DFT results

With hybrid DFT (HSE06), we obtain for As2Be2O7 [Pmn21, no. 31] a magnetization M of 0.0 μ_B/atom.
With phonons alone in r2SCAN, at 300 K, we obtain for GeLa3Se2 [Immm, no. 71] an electron mean free path λ at 300 K (r2SCAN, with any SOC correction) of 10.2 nm and a phonon contribution to the electrical resistivity at 300 K at the r2SCAN level, with any spin-orbit coupling (SOC) correction included of 26.41 μΩ-cm.
Calculations on Cd6InSb4I3 [R3] with DFT (r2SCAN) yield a magnetization M of 0.0 μ_B/atom.
With DFT (r2SCAN), we obtain for HScY [P63/mmc, no. 194] a spin polarization of the current (negative for minority spin) of 14 %, a smallest principal plasma frequency of 2.11 eV, a free-carrier plasma frequency along the direction where it is highest of 3.00 eV, a ρ × λ of 19.2 10⁻¹⁶ Ω m², a best-axis resistivity scaling figure of merit ρ_0 × λ of 16.0 10⁻¹⁶ Ω m² and a ρλ figure of merit along the least favorable axis of 31.5 10⁻¹⁶ Ω m².
Calculations on MgCo2S4 [Fd-3m] with DD-r2SCANH yield a theoretical E_gap of 1.8 eV.
Calculations on Al2F7Li [C2/c, no. 15] with DD-RSH-CAM yield a theoretical E_g^dir − E_g (DD-RSH-CAM) of 0.00 eV.
With DFT (r2SCAN), we obtain for TiV7 [Im-3m, no. 229] a ΔE_f of 0.0 eV/atom.
With AMSET without the carriers' screening of phonons (r2SCAN's bands fitted to HSE06's, with spin-orbit coupling), we obtain for AgHgInSe3 [C2221, no. 20] (temperature: 600, bands: hse06, carriers: electrons, doping: 19) an AMSET-predicted Seebeck coefficient α at 600 K for 10¹⁹ cm⁻³ electron doping of -165 μV K⁻¹, a peak n-type thermoelectric power factor S²σ at 600 K from AMSET of 3.8 μW/(cm K²), a maximum n-type power factor along the best axis at 600 K (AMSET) of 4.2 μW/(cm K²), an n-type power factor anisotropy at 600 K (AMSET, best-axis peak over worst-axis value at the same doping) of 1.3 and a peak n-type ZT at 600 K with an assumed lattice thermal conductivity of 0.19.
Calculations on Na3MgP [P4/nmm] with DFT (r2SCAN) yield an atomic volume of 28 Å³/atom.
With G0W0 with the Bethe-Salpeter equation (from r2SCAN), we obtain for KAuS [Pnma] a lowest direct exciton energy (G0W0+BSE) of 3.24 eV and a theoretical electron–hole binding energy counted in the optical gap E_opt of 0.61 eV.
Calculations on C4ReSc3 [Immm, no. 71] with DFT (r2SCAN) yield an elastic shear modulus of 136 GPa and a Young modulus of 333 GPa.
With DFT (r2SCAN), we obtain for Dy6O12Te [P21/c, no. 14] a theoretical density of 8.34 g cm⁻³.
With hybrid DFT (HSE06), we obtain for BeN4P2 [I-42d, no. 122] a theoretical E_gap of 5.0 eV.
Calculations on CaNa2Nb4O8 [P-62m, no. 189] with hybrid DFT (HSE06) yield a ΔE_f of -2.5 eV/atom.
With r2SCAN+rVV10, we obtain for CdAs [Pbca] (temperature: 300) a maximum directional lattice thermal conductivity at 300 K from the Boltzmann transport equation with r2SCAN of 1.78 W m⁻¹ K⁻¹, an isotropic average of the lattice thermal conductivity tensor at 300 K without isotopic disorder (phonon Boltzmann equation, r2SCAN meta-GGA) of 1.54 W m⁻¹ K⁻¹, a relative weight of four-phonon processes in the scattering of heat-conducting phonons at 300 K (r2SCAN Boltzmann transport) of 14.9 %, a phonon mean-free-path at a normalised accumulated thermal conductivity of 0.5 at 300 K (Peierls–Boltzmann equation, r²SCAN) of 63.7 nm, an aa component of the lattice thermal conductivity tensor at 300 K (BTE with r2SCAN force constants) of 1.31 W m⁻¹ K⁻¹ and a phonon thermal conductivity along b at 300 K from r²SCAN Boltzmann transport calculations of 1.50 W m⁻¹ K⁻¹.
Calculations on O2Rh [Pbcn, no. 60] with r2SCAN+rVV10 yield an elastic shear modulus of 110 GPa and a Young modulus of 288 GPa.
Calculations on ζ-C3V4 with DFT (r2SCAN) yield a ΔE_f of -0.6 eV/atom.
Calculations on CaP5Th4 [I4/m, no. 87] with r2SCAN, from the optical spectrum yield a plasma frequency of the conduction electrons of 4.18 eV.
Calculations on HgSnSr2 [Fm-3m, no. 225] with DFT (r2SCAN) yield a theoretical density of 6.29 g cm⁻³, an energy relative to competing phases of -38 meV per atom and a cohesive energy (E_coh) of 2.57 eV/atom.
With DFT (r2SCAN), we obtain for 2H-LiNbS2 a ΔE_f of -1.5 eV/atom.
With DFT (r2SCAN), we obtain for CSi [Pbca, no. 61] a theoretical density of 3.18 g cm⁻³ and a cohesive energy (E_coh) of 6.40 eV/atom. In experiments on CSi (alpha, wurtzite, P63mc), the density is 3.21 g/cm³ (300 K). In experiments on CSi (β (cubic), F-43m), the cohesive energy is 6.34 eV per atom.
With perturbation theory (r2SCAN), we obtain for BaHgCdSb2 [Pnma] (temperature: 600, bands: hse06, carriers: electrons, doping: 19) an optical dielectric constant (AMSET input) of 19.1.
Calculations on FeSeTe [Pmn21, no. 31] with r2SCAN+rVV10 yield a K_0 of 113 GPa.
With hybrid DFT (HSE06), we obtain for In2Si2O7 [P41212] a theoretical min. direct gap of 4.72 eV.